Calculated properties

Crystal; Symmetry; Case; Method; Remark; Result
gadolinium sulfide GdS2; P2_1/c; (001) facet, thickness t = 3.9 Å; DFT-r2SCAN; -; ionization energy 6.35 eV
yttrium hafnium antimonide YHfSb; P4/nmm; (001) facet, thickness t = 8.1 Å; DFT-HSE06; doubtful: it includes the strain energy of another functional's geometry; surface energy 0.89 J/m2
enargite Cu3AsS4; -; Au substituting for As, substitution level 1/4; DFT-r2SCAN; -; calculated gap between filled and empty levels 0.000 eV
Sr2Ni9Ga; Cmmm; Sn substituting for Ga, 1 in 4; DFT-PBEsol; -; "lattice constant a 4.997 Å; lattice constant b 8.747 Å; lattice constant c 7.824 Å; mean distance from the doped site to its 8 nearest neighbours 2.565 Å; change in volume per atom 1.123 %"
WReSe4; Pmmn; -; HSE06+D3(BJ); -; calculated band gap 0.00 eV
Fe3PtNi4 intermetallic; P-1; -; DFT-PBEsol; -; volume 11.4 Å³/atom
gold tin antimonide Au2Sn2Sb; Cmc2_1; -; HSE12s; -; density of states within about 0.2 eV of the Fermi level 0.364 states/eV per atom
strontium copper germanide SrCuGe; P-6m2; (11-20) facet, thickness t = 10.4 Å; PET-MAD-S 1.6 (machine-learned potential); -; surface energy 0.96 J/m2
MgAgCu2 intermetallic; I-4m2; -; MACE-MPA-0 (machine-learned potential); -; volume 15.0 Å³/atom
V14MoIr intermetallic; P4/mmm; neutral Ir antisite on the vanadium site (site 2 of 5), 32 atoms per supercell; DFT-PBEsol; -; density of states within about 0.4 eV of the Fermi level 1.129 states/eV per atom
Ti2Ni2Zn3 intermetallic; R-3m; (10-11) facet, thickness t = 10.7 Å; DFT-HSE06; doubtful: it includes the strain energy of another functional's geometry; surface energy 2.10 J/m2
L12 UTl3; -; Y substituting for U, substitution level 1/8; DFT-HSE06; -; "density of states within about 0.4 eV of the Fermi level 0.397 states/eV per atom; spin polarisation near the Fermi level 5.84 %; net spin moment of the cell 3.054 μB; largest spin moment on one atom 2.812 μB"